DFT results

Formula  Space group  Case  Functional  Remark  Top optical phonon [cm⁻¹]
AlFBrI  R3m  on the lattice of ScFBrI  SevenNet-l3i5+D3(BJ) (machine-learned potential)  without LO-TO splitting  351